Computed values

Q: What does DFT-PBEsol give for Sc3Ga2AlN6 (Cm) (remark: doubtful: it includes the strain energy of another functional's geometry)?
A: The E_f is -1.29 eV per atom.

Task: estimate the r²SCAN+D3(BJ) result for PtSnS2Se2 (P3m1) (uniaxial strain ε = -1.2% along [1-100]).
Answer: lattice parameter a 3.649 angstrom, c-axis length 23.21 angstrom, density ρ 6.598 g/cm^3, mean nearest-neighbour distance 2.518 angstrom, shortest center-to-vertex distance in the Sn coordination polyhedron 2.557 angstrom and d_max from Sn to its first coordination shell 2.673 angstrom

Q: What does PET-OMAD-S (machine-learned potential) give for ordered Ga0.75Al0.25As (Pm) (+2% biaxial strain parallel to (001))?
A: The strain energy is 8.352 meV per atom and the direction-averaged in-plane stress σip (positive for tension) is 2.815 GPa.

Q: What does DFT-PBEsol give for a sheet of Li4OI2 (+1.5% biaxial strain in its plane)?
A: The conduction band minimum below the vacuum level is 1.63 eV.

Q: What does DFT-r2SCAN give for indium sesquioxide (P3_121) (+1% biaxial strain parallel to (11-20)) (remark: doubtful)?
A: The harmonic average of the effective mass of holes over crystal directions is 2.017 m₀.

Q: What does DFT-PBE give for TlYOSe (Pmm2) (-0.8% biaxial strain parallel to (010))?
A: The d_max from Tl to its first coordination shell is 3.017 angstrom and the strain perpendicular to the (010) plane is 0.774 %.

Task: estimate the DFT-PBE result for Al2GaScO6 (R3).
Answer: electron effective mass 0.47 m₀

Q: What does DFT-PBEsol give for TaOTe (Pmn2_1) (P = 7.5 GPa)?
A: The d_max from O to its first coordination shell is 2.032 angstrom and the change in cell volume is -5.280 %.